RPBE gives migration of Zr along a Σ3 [1-10](111) symmetric tilt grain boundary in fcc-Al (remark: the same calculation in r2SCAN missed its lab check) a Zr–V pair migration energy along [1-10] (Al sites) of 1.29 eV and a Zr–V pair migration energy along [11-2] (Al sites) of 1.29 eV.